Simulation summary

TlPbBr3 [Cmcm], Cl substituting for Br (2-fold site), 1 in 18; HSE; energy of substitution -0.21 eV
RbNaMgO2, (001) film, about 9 Å thick (on the ordered crystal's own axes), with Cs for the outermost Rb; GGA-PBEsol; E$_{vac}$ − E$_{VBM}$ 3.17 eV
Sn$_{3}$S$_{4}$Se$_{2}$, atomically thin sheet; GGA-PBEsol (remark: doubtful); E$_{vac}$ − E$_{CBM}$ 5.11 eV
AgCu5 [Amm2], (110) surface, 4.4 Å film; EAM (force field); surface formation energy 1.29 J m-2
CrCuAl intermetallic [P4/nmm], (101) surface plane, 8.3 Å thick film; r²SCAN+rVV10; surface formation energy 2.67 J m-2
Hf$_{4}$AgPd$_{3}$Cu$_{4}$ intermetallic [I4mm]; GGA-PBEsol; crystallographic density D$_{x}$ 12.23 g/cc; average nearest-neighbor distance ⟨d$_{NN}$⟩ 2.723 Å; unit-cell parameter a 4.749 Å; c lattice constant 16.80 Å; average distance from Pd to its 10 nearest neighbors 2.776 Å; average distance from Ag to its 10 nearest neighbors 2.794 Å
calcium bismuth zirconium oxide CaBi$_{2}$ZrO$_{6}$ [R3], V$_{O}^{0}$ defect (4-fold site), 30-atom supercell, referenced to the pure elements; r²SCAN; formation energy E$_{f}$ 4.33 eV
Bi2IrMg6 [P31m], cobalt dopant on an iridium site, 1 in every 6 substituted; r²SCAN; DOS near E$_{F}$ (about ±0.4 eV) 0.323 states/eV per atom; spin polarisation near the Fermi level -2.80 %; largest on-site spin moment 1.291 μB
Mg7Au2In [I4/mmm]; BLYP; DOS near E$_{F}$ (about ±0.4 eV) 0.379 states/eV per atom
Ba3Mg2Al7 [R-3m], Si substituting for Al (6-fold site), 1 in 28; r²SCAN; DOS near E$_{F}$ (about ±0.4 eV) 0.423 states/eV per atom
TiWPt$_{2}$Al$_{4}$ intermetallic [Pmm2], Pt$_{Al}^{0}$ defect (site 4 of 4), 32-atom supercell, referenced to the pure elements; HSE (remark: doubtful: it includes the strain energy of another functional's geometry); formation energy E$_{f}$ 0.72 eV
manganese rhodium cobalt silicide MnRhCoSi [F$\bar{4}$3m], (110) surface plane, 8.1 Å thick film; GGA-PBEsol; WF 4.82 eV
LiSbS [P2$_{1}$/m]; PET-OMAD-S (machine-learned potential); lowest zone-center optical phonon frequency (negative if imaginary) 36.12 cm⁻¹
Au$_{3}$Ag$_{3}$In$_{2}$ intermetallic [P3m1]; r²SCAN; DOS near E$_{F}$ (about ±0.4 eV) 0.312 states/eV per atom
SnGe4C [I-4m2], P substituting for Ge (next to 2 Ge and 2 Sn), 1 in 20; GGA-PBEsol; DOS near E$_{F}$ (about ±0.4 eV) 0.220 states/eV per atom
La$_{2}$Zn$_{2}$In intermetallic [P4/mbm], (100) surface plane, 7.2 Å thick film; AM05 (remark: doubtful: it includes the strain energy of another functional's geometry); surface formation energy 1.18 J m-2